Calculated properties

1. Fm-3m Rb2SnCl6(100) on P4/mmm K2PdCl4(001): r²SCAN+rVV10 with HSE06 band edges hole barrier from Rb2SnCl6 into K2PdCl4 -1.14 eV, electron barrier from K2PdCl4 into Rb2SnCl6 -0.417 eV
2. GaSb0.4375As0.5625/Ga0.5Al0.5As heterojunction (substrate: GaAs(001)): HSE06 + spin-orbit coupling electron barrier from GaSb0.4375As0.5625 into Ga0.5Al0.5As 0.207 eV, hole barrier from GaSb0.4375As0.5625 into Ga0.5Al0.5As 0.883 eV, calculated band gap E_g of GaSb0.4375As0.5625 0.866 eV, calculated band gap E_g of Ga0.5Al0.5As 1.96 eV
3. cubic Zn2SiO4 (zinc silicate) (Fd-3m): r2SCAN meta-GGA density 5.48 g/cm³, E_compound − E_competing phases 100 meV/atom, atomization energy per atom 4.87 eV per atom [observed: Zn2SiO4 (willemite, R-3): density = 3.9 g/cm³]
4. orthorhombic inverse perovskite Sr3SiO (010) with an orthorhombic CdP2 (010) overlayer: r²SCAN+rVV10 with HSE06 band edges hole barrier from CdP2 into Sr3SiO -0.894 eV, electron barrier from Sr3SiO into CdP2 0.540 eV
5. CsCl-type MgPd (Pm-3m), (211) surface: r2SCAN meta-GGA E_vac − E_F 3.90 eV
6. tetragonal BiOCl (001) on top of cubic MgSe2 (100): r²SCAN+rVV10 work of interfacial separation 0.223 J/m^2, shortest interatomic distance across the interface 2.83 Å, interface dipole (ID) -0.318 eV
7. tetragonal intermetallic SrSc6Bi3 (P4mm): r2SCAN meta-GGA density 5.77 g/cm³, E_compound − E_competing phases 165 meV/atom, atomization energy per atom 3.76 eV per atom, electronic density of states at the Fermi level N(E_F) 0.58 per eV per atom
8. tetragonal zirconium cobalt silicide ZrCo2Si2 (I4/mmm), (105) slab, spin-unpolarized: r2SCAN meta-GGA surface energy 2.30 J/m^2
9. tetragonal manganese tantalum nitride MnTaN (P4/nmm): r2SCAN meta-GGA calculated band gap E_g 0.00 eV
10. Fm-3m RbF(100) on P21/c Ba2Bi2O5(100): r²SCAN+rVV10 with HSE06 band edges hole barrier from RbF into Ba2Bi2O5 -3.04 eV, electron barrier from Ba2Bi2O5 into RbF 1.97 eV
11. P63/mmc Ti(0001) on Pnma Ca2SiO4(010): r²SCAN+rVV10 with HSE06 band edges (remark: this method failed a lab check: a barrier's change between two metals on one substrate) Schottky barrier Φ_n 1.05 eV, Schottky barrier Φ_p 4.88 eV
12. monoclinic zinc gallium titanium nitride ZnGaTiN3 (Cc): r2SCAN meta-GGA density 5.28 g/cm³, E_compound − E_competing phases 30 meV/atom, atomization energy per atom 4.79 eV per atom